{"formula": "NaGaO2", "sg": "Pna21", "case": "(010) surface, 10.8 Å film", "xc": "HSE03", "calculated minimum vertical band gap [eV]": 3.764}
{"formula": "IrPdCuGa", "sg": "F-43m, cubic", "xc": "HISS", "near-Fermi-level density of states (DOS, window half-width ≈ 0.4 eV) [states/eV per atom]": 0.237}
{"formula": "Hf2Cu2Ga", "sg": "P4/mbm, tetragonal", "case": "Sn(Ga) center, 1 in 6", "xc": "PET-OMAD-S (machine-learned potential)", "substitution energy E_sub [eV]": -0.12}
{"formula": "InFeB2O6", "sg": "R-3, rhombohedral", "xc": "LDA", "remark": "not the ground state", "max. atomic spin moment ms [μ_B]": 4.004}
{"formula": "Mn2Rh3Si", "sg": "Cmmm, orthorhombic", "case": "(010) surface, 18.9 Å film", "xc": "GGA-PBEsol", "average nearest-neighbor distance [angstrom]": 2.511, "distance between the top and bottom atomic planes of the slab [angstrom]": 17.03, "minimum distance between any two atoms [angstrom]": 2.438}
{"formula": "ReO3", "sg": "P6/mmm", "case": "(10-10) surface, 9.3 Å film", "xc": "r²SCAN", "near-Fermi-level density of states (DOS, window half-width ≈ 0.2 eV) [states/eV per atom]": 0.292}
{"formula": "IrAgPtNiAl4", "sg": "Amm2, orthorhombic", "xc": "vdW-DF2", "calculated band-gap energy [eV]": 0.00}
{"formula": "Hf4Zr3C7", "sg": "Cm, monoclinic", "case": "N(C) center (site 4 of 7), 1 in 21", "xc": "r²SCAN", "near-Fermi-level density of states (DOS, window half-width ≈ 0.4 eV) [states/eV per atom]": 0.131}
{"formula": "Mg2Y", "sg": "I4_1/amd, tetragonal", "case": "(001) surface, 6.9 Å film", "xc": "GGA-PBEsol", "surface formation energy [J/m^2]": 0.94}
{"formula": "Cd2SnO4", "sg": "Pbam", "case": "Cl substituting for O (5-fold site), 1 in 16", "xc": "LDA", "remark": "doubtful: it includes the strain energy of another functional's geometry", "substitution energy E_sub [eV]": 2.49}
{"formula": "AcSbOSe2", "sg": "P4/nmm, tetragonal", "case": "2D sheet, 2 layers", "xc": "TASK", "ionization potential (IP) [eV]": 4.99}
{"formula": "CaScBi2", "sg": "R-3m, rhombohedral", "case": "(11-20) surface, 12.7 Å film", "xc": "GGA-PBEsol", "work function [eV]": 4.33}
{"formula": "Bi2Te3", "case": "2D sheet", "xc": "HSE", "calculated widest DOS gap near the Fermi level EF [eV]": 1.529, "calculated energy of the lowest unoccupied state relative to the highest occupied state [eV]": 1.529}
{"formula": "TiAu4", "sg": "C2/m, monoclinic", "xc": "HSE03", "near-Fermi-level density of states (DOS, window half-width ≈ 0.4 eV) [states/eV per atom]": 0.523}
{"formula": "Ta2RuPt", "sg": "I4/mmm, tetragonal", "xc": "MACE-MPA-0 (machine-learned potential)", "c44 [GPa]": 92.20, "Poisson's ratio from the Hill-averaged bulk and shear moduli": 0.351}
{"formula": "Ni3CuAl2", "sg": "P4/mmm", "xc": "HISS", "near-Fermi-level density of states (DOS, window half-width ≈ 0.2 eV) [states/eV per atom]": 0.360}
{"formula": "B4CO4", "case": "(110)-oriented slab, about 12 Å thick (on the ordered crystal's own axes)", "xc": "HSE", "calculated band-gap energy [eV]": 5.67}
{"formula": "Ti2ZnAl2Ga", "sg": "P2/m, monoclinic", "xc": "GGA-PBEsol", "near-Fermi-level density of states (DOS, window half-width ≈ 0.4 eV) [states/eV per atom]": 0.480, "enthalpy of mixing ΔH_mix from the Cmmm end members Ti2ZnAl3 and Ti2ZnGa3 [meV atom⁻¹]": -5.503}
{"formula": "SrLaTeSe", "sg": "R3m, rhombohedral", "case": "(11-20) surface, 8.8 Å film", "xc": "PET-OMat-S (machine-learned potential)", "surface formation energy [J/m^2]": 0.64}
{"formula": "La3NiAl5", "sg": "P31m", "xc": "r²SCAN", "a-axis lattice constant [angstrom]": 7.246, "lattice parameter c [angstrom]": 4.540}
{"formula": "PbSn2S3", "sg": "P-3m1, trigonal", "case": "(11-20) surface, 6.1 Å film", "xc": "LDA", "work function [eV]": 4.26}
{"formula": "ScFeSi", "sg": "P4/nmm, tetragonal", "case": "V(Sc)⁰ center, 24-atom cell, from the pure elements", "xc": "PET-OMat-S (machine-learned potential)", "ΔEf [eV]": 3.12}
{"formula": "NiWO4", "sg": "P2/c, monoclinic", "case": "(110) surface, 10.6 Å film", "xc": "PBEsol+DMFT", "remark": "not the ground state", "maximum long-time d-shell magnetic moment in the paramagnetic phase [μ_B]": 1.864, "instantaneous d-shell moment (maximum over sites) [μ_B]": 1.907}
{"formula": "Ruddlesden-Popper Ba2ZrO4", "sg": "I4/mmm", "xc": "HISS", "calculated widest DOS gap near the Fermi level EF [eV]": 5.419, "calculated energy of the lowest unoccupied state relative to the highest occupied state [eV]": 5.419}